Calculated properties

At the r2SCAN+rVV10 level, triclinic Ge8Se7S [P-1] shows a bulk modulus of 29 GPa.